| Formula | Symmetry | Method | Real part of the dielectric function at 633 nm | Imaginary permittivity ε″ at 633 nm |
|---|---|---|---|---|
| Y₂AuSi₃ | Fmmm | r²SCAN | 7.0 | 23 |
| Ba₃Au₂ | R3̄m | r²SCAN+rVV10 | -8.6 | 7.6 |
| La2Pd3Ga4Al | P-4m2 | r²SCAN | -6.0 | 16 |
| MgIrSn3 | C2/m | r²SCAN | 3.5 | 21 |